Compound, Space group, Functional, Pugh's ratio B/G, P-wave velocity VP [km s⁻¹], Transverse wave speed cT [km s⁻¹], Debye velocity [km s⁻¹], θD [K], Minimum lattice thermal conductivity κ_min [W/(m·K)]
double perovskite LiLa2TaO6, -, r2SCAN, 1.80, 4.99, 2.82, 3.14, 398, 1.1
lanthanum silver oxysulfide (LaAgOS), "P4/nmm, #129", r2SCAN, 2.09, 4.47, 2.42, 2.70, 302, 0.73